Simulation summary

At the r2SCAN level, PtPd2Ba8 in C2/m, monoclinic shows an elastic constant C46 of 0.3 GPa.
According to r2SCAN, Pt4ZrMg3 in P4/mmm, tetragonal has an elastic constant C11 of 189 GPa.
According to r2SCAN, GaPdSrSi2 in I-4m2, tetragonal has an elastic constant C44 of 37.9 GPa.
According to r2SCAN, Ga4Cu3NiLa2 in P-4m2, tetragonal has an elastic constant C12 of 47.1 GPa and an elastic constant C44 of 12.4 GPa.
At the r2SCAN level, Co2LaGe in P63/mmc, hexagonal shows an elastic constant C44 of 17.7 GPa.
According to r2SCAN, GaZn3Mg in P21/m, monoclinic has an elastic constant C55 of 9.0 GPa and an elastic constant C25 of -10.8 GPa.
At the r2SCAN+U level, Ba2CoIr3O12 in C2/m shows an elastic constant C55 of 77.2 GPa, an elastic constant C15 of -12.5 GPa, an elastic constant C25 of -1.9 GPa and an elastic constant C35 of -1.5 GPa.
According to r2SCAN, La2ScAgO in P4/mmm has an elastic constant C11 of 113 GPa, an elastic constant C12 of 17.4 GPa, an elastic constant C13 of 59.7 GPa, an elastic constant C33 of 162 GPa, an elastic constant C44 of 25.0 GPa and an elastic constant C66 of 15.0 GPa.
At the r2SCAN level, ZnV2Se4 in I41/amd shows an elastic constant C12 of 47.7 GPa.
According to r2SCAN+U, CoP2O7 in P21 has an elastic constant C44 of 83.8 GPa, an elastic constant C55 of 44.3 GPa, an elastic constant C66 of 68.5 GPa, an elastic constant C15 of -18.8 GPa, an elastic constant C25 of -28.3 GPa and an elastic constant C35 of -13.8 GPa.
According to r2SCAN+rVV10, PdTe4 in Pmna, orthorhombic has an elastic constant C13 of 43.2 GPa and an elastic constant C33 of 88.9 GPa.
According to r2SCAN, Ga2Fe4Mn2C in P4/mmm, tetragonal has an elastic constant C12 of 17.8 GPa and an elastic constant C66 of 34.6 GPa.
At the r2SCAN+U level, Mn5CaO7 in P21/m, monoclinic shows an elastic constant C44 of 60.1 GPa, an elastic constant C55 of 46.9 GPa, an elastic constant C66 of 47.6 GPa, an elastic constant C15 of -19.9 GPa, an elastic constant C25 of -10.1 GPa and an elastic constant C35 of -17.9 GPa.
According to r2SCAN+U, VHoO3 in P21/c, monoclinic has an elastic constant C44 of 98.9 GPa, an elastic constant C55 of 117 GPa, an elastic constant C66 of 83.0 GPa, an elastic constant C15 of 13.8 GPa, an elastic constant C25 of -6.7 GPa and an elastic constant C35 of 1.8 GPa.
According to r2SCAN, Mg3IrZn2 in P2/m has an elastic constant C11 of 166 GPa and an elastic constant C13 of 10.3 GPa.
According to r2SCAN, MoNbTi2 in F-43m, cubic has an elastic constant C44 of 17.0 GPa.